Simulation summary

1. a 4-atom Re cluster on bare WC(0001), ending in W, lowest heaped or upright form: r²SCAN+rVV10 shortest Re-Re internuclear distance in the cluster 2.40 Å, shortest distance to a surface W atom 2.53 Å, sum of the Bader charges of the cluster atoms -0.91 e, μ_spin(cluster), Hirshfeld 1.5 μB, cluster–support adhesion energy, E_adh (gas-phase cluster fixed in the adsorbed geometry as reference, positive for binding) 15.23 eV
2. 5-atom Re nanocluster on a bare rutile TiO2(110) support, lowest flat-lying form: r²SCAN+rVV10 (remark: depends on the slab's thickness) shortest Re-Re internuclear distance in the cluster 2.30 Å, shortest distance to a surface O atom 1.91 Å, sum of the Bader charges of the cluster atoms 2.28 e, μ_spin(cluster), Hirshfeld 0.9 μB, cluster–support adhesion energy, E_adh (gas-phase cluster fixed in the adsorbed geometry as reference, positive for binding) 9.61 eV
3. a 2-atom Re cluster on monolayer WS2, lowest flat-lying form: r²SCAN+rVV10 shortest Re-Re internuclear distance in the cluster 2.10 Å, shortest distance to a surface S atom 2.28 Å, sum of the Bader charges of the cluster atoms 0.52 e, μ_spin(cluster), Hirshfeld 1.5 μB, cluster–support adhesion energy, E_adh (gas-phase cluster fixed in the adsorbed geometry as reference, positive for binding) 1.76 eV